We ran the study of adsorption in BEEF-vdW (on RPBE's structures) on rutile NbO2(100) surface and found that its spread of the adsorption energy of H over BEEF-vdW's ensemble is 0.15 eV.
When TiN(100) surface (slab: large) is calculated with the study of adsorption in BEEF-vdW (on RPBE's structures), the spread of the adsorption energy of H over BEEF-vdW's ensemble is 0.22 eV.
When the (110) surface of Pd2B in Pnnm (slab: large) is calculated with the study of adsorption in BEEF-vdW (on RPBE's structures), the spread of the adsorption energy of H over BEEF-vdW's ensemble is 0.10 eV, the spread of the adsorption energy of S over BEEF-vdW's ensemble is 0.11 eV and the spread of the adsorption energy of H less that of S over BEEF-vdW's ensemble is 0.15 eV.
We ran the study of adsorption in BEEF-vdW (on RPBE's structures) on the (0001) surface of Fe5Si3 in P63/mcm and found that its spread of the adsorption energy of H over BEEF-vdW's ensemble is 0.08 eV, its spread of the adsorption energy of N over BEEF-vdW's ensemble is 0.23 eV and its spread of the adsorption energy of H less that of N over BEEF-vdW's ensemble is 0.21 eV.
We ran the study of adsorption in BEEF-vdW (on RPBE's structures) on antifluorite Rh2As(111) surface (slab: large) and found that its spread of the adsorption energy of H over BEEF-vdW's ensemble is 0.10 eV, its spread of the adsorption energy of S over BEEF-vdW's ensemble is 0.16 eV and its spread of the adsorption energy of H less that of S over BEEF-vdW's ensemble is 0.11 eV.
When tetragonal CaRh4As2(211) surface in P42/mnm, No. 136 is calculated with the study of adsorption in BEEF-vdW (on RPBE's structures), the spread of the adsorption energy of H over BEEF-vdW's ensemble is 0.08 eV, the spread of the adsorption energy of S over BEEF-vdW's ensemble is 0.11 eV and the spread of the adsorption energy of H less that of S over BEEF-vdW's ensemble is 0.06 eV.
When tetragonal TaCoNi2(112) surface in I4/mmm, No. 139 is calculated with the study of adsorption in BEEF-vdW (on RPBE's structures), the spread of the adsorption energy of H over BEEF-vdW's ensemble is 0.08 eV, the spread of the adsorption energy of N over BEEF-vdW's ensemble is 0.22 eV and the spread of the adsorption energy of H less that of N over BEEF-vdW's ensemble is 0.20 eV.
When hexagonal Ti2PN(0001) surface in P63/mmc, No. 194 (slab: large) is calculated with the study of adsorption in BEEF-vdW (on RPBE's structures), the spread of the adsorption energy of H over BEEF-vdW's ensemble is 0.12 eV.